The (0 0 1) facet of Mn3Si in Pmmn, no. 59 (terminated by Mn over Si) was studied in r²SCAN, where its isotropic part of the surface stress tensor (positive for tension) equals 0.9 N/m. Within r²SCAN, the (100) surface of cubic perovskite CsYbF3 in Pm-3m (ending in half a plane of CsF over YbF2) is found to have an isotropic part of the surface stress tensor (positive for tension) of 1.3 N/m. Within r²SCAN+rVV10, the (110) surface of Ca3MgTe4 in P4/mmm (ending in Ca3MgTe4 over Ca3MgTe4) is found to have an isotropic part of the surface stress tensor (positive for tension) of 0.7 N/m. Within r²SCAN, the (1 1 0) facet of B2 CoAl in Pm-3m, no. 221 (terminated by CoAl over CoAl) is found to have an isotropic part of the surface stress tensor (positive for tension) of 2.0 N/m. Within r²SCAN, the (111) surface of Pd3Ga7 in Im-3m (ending in Ga over Pd3Ga3) is found to have an isotropic part of the surface stress tensor (positive for tension) of -0.3 N/m. The (0 0 1) facet of CePdIn4 in Cmcm, no. 63 (terminated by half a layer of CePdIn over In) was studied in r²SCAN, where its isotropic part of the surface stress tensor (positive for tension) equals 0.5 N/m. Within r²SCAN, the (0 0 1) facet of Ba2Pd2Ga3 in C2/m, no. 12 (terminated by Ga over Ba) is found to have an isotropic part of the surface stress tensor (positive for tension) of -1.0 N/m. Within r²SCAN, the (0 2 1) facet of ZnPt2AuO6 in Cmmm, no. 65 (terminated by 2 O over O) is found to have an isotropic part of the surface stress tensor (positive for tension) of 2.4 N/m. Within r²SCAN, the (0 1 0) facet of Sc7AsS5 in Cmcm, no. 63 (terminated by As over 2 S and 2 Sc) is found to have an isotropic part of the surface stress tensor (positive for tension) of 0.3 N/m. Within r²SCAN, the (10-10) facet of SrNi3Ge2 in P6_3/mmc, no. 194 (terminated by half a layer of SrNi over NiGe) is found to have an isotropic part of the surface stress tensor (positive for tension) of -0.3 N/m. Within r²SCAN, the (01-12) facet of V3Mo3Sb2 in R32, no. 155 (terminated by Sb over VMo) is found to have an isotropic part of the surface stress tensor (positive for tension) of 4.2 N/m. Within r²SCAN, the (211) surface of Mg3BN3 in P4/mmm (ending in half a plane of Mg over Mg and N) is found to have an isotropic part of the surface stress tensor (positive for tension) of 0.4 N/m.